TaF* dissociation to Ta* + F* on Si-terminated TaSi2(10-12) at a preadsorbed Cl density of 3.9 nm⁻² (supercell area of 1.53 nm²) was studied in RPBE//rev-vdW-DF2 (remark: an adsorbed state may be short-lived), where its reverse activation barrier from the separately adsorbed products equals 0.06 eV.
the reaction Si3H8* → SiH3SiH2SiH2* + H* on Si-terminated MnP-type RhSi(011) (axes b < a < c) precovered with 4.4 PF3 per nm² (supercell area of 1.58 nm²) was studied in optB88-vdW//rev-vdW-DF2 (remark: the same calculation in rev-vdW-DF2 missed its lab check on clean surfaces' barriers; the saddle has no imaginary mode on a rigid slab), where its reverse activation barrier from the separately adsorbed products equals 0.45 eV.
Within RPBE//rev-vdW-DF2, SiH2I2(ads) → SiHI2(ads) + H(ads) on Si-terminated Mo3Si(110), N(CH3)2-precovered at 3.7 nm⁻² (supercell area of 1.35 nm²) (remark: the layer rearranges into a higher form than its reference, and a lower one may exist; the search may have missed a lower arrangement of the layer) is found to have a reverse activation barrier from the separately adsorbed products of 0.37 eV and a coverage-induced shift of the transition-state energy from its clean-surface value, both relative to the gas phase of 1.60 eV.
the Rh(211) surface step H2O(a) → OH(a) + H(a) (1.7 MeCp/nm² preadsorbed) (supercell area of 1.78 nm²) was studied in rev-vdW-DF2 (remark: this method missed its lab check on clean surfaces' barriers; the layer has a lower arrangement that the search missed; counts from the reactant's rearranged layer), where its reverse activation barrier from the separately adsorbed products equals 1.31 eV.
HCOOH* dissociation to CHOH* + O* on PF3/Ru(0001) with 2.9 PF3 species/nm² (supercell area of 1.02 nm²) was studied in rev-vdW-DF2 (remark: this method missed its lab check on clean surfaces' barriers; an adsorbed state may be short-lived), where its reverse activation barrier from the separately adsorbed products equals 1.26 eV.